Simulation summary

vanadium nickel germanide (VNiGe) (No. 62), (010) slab, film thickness 3.6 Å / HSEsol / computed band gap: 0.00 eV
MnPt2Cu6 (C2/m) / LDA (remark: not the ground state) / computed band gap: 0.00 eV
intermetallic IrGaAl₄ (010) surface (No. 141), film thickness 6.3 Å / PBEsol / computed band gap: 0.00 eV
intermetallic Au₃Ag₅ (100) surface (No. 119), film thickness 4.1 Å / HSE06 / computed band gap: 0.00 eV
Eu₂PBr (11-20) surface (No. 166), film thickness 8.4 Å / HSE06 (remark: doubtful) / computed band gap: 0.92 eV
yttrium zirconium oxide (Y₂Zr₂O₇) (No. 12) / LDA / computed band gap: 4.37 eV
intermetallic RuIrCo₃ (010) surface (No. 44), film thickness 3.5 Å / vdW-DF-cx / computed band gap: 0.00 eV
intermetallic Ir₂CoNi (100) surface (No. 119), film thickness 5.4 Å / HSE06 / computed band gap: 0.00 eV
intermetallic Pt₅PdCu₄ (No. 123) / HSE06 / computed band gap: 0.00 eV
ZnCu₂SiS₂Te₂ (No. 42) / r2SCAN / computed band gap: 0.41 eV
cesium potassium chromium bromide (Cs₂KCrBr₆) (No. 225), (110) slab, film thickness 11.8 Å / HSE06 / computed band gap: 2.66 eV
CsO₃Cl (11-20) surface (No. 160), film thickness 9.5 Å / HSE06@PBE / computed band gap: 6.60 eV
La₅Si₂O₁₂ (No. 12) / HSE06 / computed band gap: 0.00 eV
ordered CoSn₀.₅Ge₀.₅ (001) surface (No. 14), film thickness 8.1 Å / r2SCAN / computed band gap: 0.00 eV
ordered Li₃As₀.₅Sb₀.₅ (No. 187) / HSE06 / computed band gap: 0.93 eV
Li2PtH6 (Fm-3m), (111) surface, 3.8 Å film / HSE06 / computed band gap: 4.84 eV